First-principles data

Crystal, Symmetry, System, Theory, Remark, Highest zone-center phonon [cm-1]
K₂NbO₄Rb, I-4, -, MACE-MPA-0 (machine-learned potential), without LO-TO splitting, 753
AsHf₂Mg₂P₃, Pm, pressurized to 6 GPa, MACE-MPA-0 (machine-learned potential), without LO-TO splitting, 333
GeSi₂, Imm2, -, r2SCAN, without LO-TO splitting, 486
AuV₈, I4/mmm, -1% (001) biaxial strain, PBEsol, without LO-TO splitting, 346
BaLa₃, P4/mmm, -, BEEF-vdW, without LO-TO splitting, 105
Mg₂S₄TeZn₃, R3m, -, SevenNet-0 (machine-learned potential), without LO-TO splitting, 374
In3AlP3As, Amm2, -1.2% biaxial strain in the (010) plane, r2SCAN, without LO-TO splitting, 403
BrCdI₃Zn, P1, -, rVV10, without LO-TO splitting, 193
AsGaIn₃P₃, R3m, -, r2SCAN, without LO-TO splitting, 358
InLiSSe, I2₁2₁2₁, -, vdW-DF3-opt2, without LO-TO splitting, 370
Cu₃GeIn₂, P6/mmm, fixed Ni₃In₂Ge cell, PBEsol, without LO-TO splitting, 288
I₄InNa, I-4, -, r2SCAN, without LO-TO splitting, 183
MoPt2-type Pt₂V, -, -1.5% (010) biaxial strain, HSE06, without LO-TO splitting, 242
Cd₄S₂SeTe, P3m1, -, PBEsol, without LO-TO splitting, 286
AlCoIrTi, F-43m, -, PBEsol, without LO-TO splitting, 330
NbRhTaTi, F-43m, -, PBEsol, without LO-TO splitting, 246